First-principles data

4H-CSi, C self-interstitial (C_i), polytype 4H, total charge Q = 0, local symmetry Cs; PBEsol at r²SCAN's lattice (remark: the ground state's spin is unsure); bond length C-C (at the defect) 1.357 Å